Formula  Symmetry  Theory  Result
K3ScU2S6  C2/m  r2SCAN+rVV10  sizes of spin moments (with spin-orbit coupling, Sc) 0.16 μB; sizes of spin moments (with spin-orbit coupling, U) 2.35 μB; net spin moment (with spin-orbit coupling) 5.77 μB per formula unit
NpTe2  P4/nmm  r2SCAN+rVV10  volume 30.0 Å³/atom